Computed values

1. CoGeSTe in Cm: PBEsol+DMFT maximum dynamically screened moment of a d shell in the paramagnetic state 0.423 μ_B, max. d-shell μ_inst 1.459 μ_B, quasi-particle mass in units of the bare band mass 1.417
2. tetragonal Nb4Rh4Ga2BiSb in I-4: r2SCAN+rVV10 formation energy per atom -0.51 eV/atom
3. monoclinic AgCuZn4 in C2/m: GGA-PBEsol lowest zone-center optical phonon frequency (negative if imaginary) 70.02 cm^-1, total EPC strength λ 0.308, electron mean free path (EMFP) at room temperature 20.16 nm
4. Zr2NbCo2 in Immm: GGA-PBEsol volume per atom 16.4 A^3/atom